We ran RPBE//rev-vdW-DF2 on the CuI* dissociation step to Cu* + I* on θ-phase CuAl$_{2}$(001), Al termination, 3.4 CH$_{3}$CH(CH$_{2}$)CH$_{3}$ per nm² precoverage (surface cell area 1.46 nm²) (remark: the surface itself rearranges; DFT didn't follow the whole path) and found that its activation barrier relative to the adsorbed reactant is 0.30 eV, its reverse reaction barrier with respect to separately adsorbed products is 0.69 eV, its energy of the activated complex relative to the reactant in the gas phase is -1.81 eV and its transition-state destabilization relative to the clean surface, both energies referenced to the gas (positive = less stable) is 0.32 eV.